DFT results

gaseous YCl3(py)⁺, doublet, cation of: trichloro(pyridine)yttrium by ωB97X-D3(BJ) → maximum Cl-Y-N angle 110 deg